First-principles data

compound; symmetry; method; effective LO phonon energy ħω_LO [meV]
sulvanite-type copper niobium sulfide; -; DFT (r2SCAN); 52
B8O; Cm, monoclinic; DFT (r2SCAN); 112
SrMg3SiN4; I41/a; DFT (r2SCAN); 51
Ge2ON2; Imm2, orthorhombic; DFT (r2SCAN); 78
ZrSeS2; P21/m; r²SCAN+rVV10 and r²SCAN; 32
Sb2TeS2; R3m, rhombohedral; r²SCAN+rVV10 and r²SCAN; 22
PtRb2S2; Immm, orthorhombic; r²SCAN+rVV10 and r²SCAN; 19
CaBa2As2; P2_1/c, monoclinic; r²SCAN+rVV10 and r²SCAN; 19
NdCsTe2; R-3m, rhombohedral; r²SCAN+rVV10 and r²SCAN; 18
SnIrV; F-43m, cubic; DFT (r2SCAN); 31
Cs3BAs2; C2/c; r²SCAN+rVV10 and r²SCAN; 14
PtN2S2; C2/m, monoclinic; r²SCAN+rVV10 and r²SCAN; 37
Mo2Sr3N6; Imm2, orthorhombic; DFT (r2SCAN); 61
CuYS2; Pnma, orthorhombic; DFT (r2SCAN); 36
CuYOS; P4/nmm, tetragonal; DFT (r2SCAN); 40
3R-tungsten diselenide; R3m, rhombohedral; r²SCAN+rVV10 and r²SCAN; 32
Cu2CaSiSe4; I-42m, tetragonal; DFT (r2SCAN); 27
Lu2Sn2O7 (lutetium stannate); Fd-3m, cubic; DFT (r2SCAN); 56
Ca2Ba2SbAsO; I4mm, tetragonal; r²SCAN+rVV10 and r²SCAN; 26
CaLaGa3S7; P21; DFT (r2SCAN); 29
CuLaCaSe3; Cmcm, orthorhombic; r²SCAN+rVV10 and r²SCAN; 26
BiMgCa2Sb; Cmc2_1, orthorhombic; r²SCAN+rVV10 and r²SCAN; 20
pyrochlore Pt2Y2O7; -; DFT (r2SCAN); 45
Cd2TeS; R3m; r²SCAN+rVV10 and r²SCAN; 28
Ca6N2Se3; R-3c, rhombohedral; DFT (r2SCAN); 41
YCuTe2; P3m1; r²SCAN+rVV10 and r²SCAN; 21
cubic CaSiO3 perovskite; Pm-3m; DFT (r2SCAN); 94
La3Ga5O12 (lanthanum gallium garnet); Ia-3d, cubic; DFT (r2SCAN); 67
YCuW2O8; P-1; DFT (r2SCAN); 52
Ba2MgP2; Cmc21; r²SCAN+rVV10 and r²SCAN; 32
Al3Sr3N5; P-1, triclinic; DFT (r2SCAN); 53
TiMgN2; Pnma, orthorhombic; DFT (r2SCAN); 69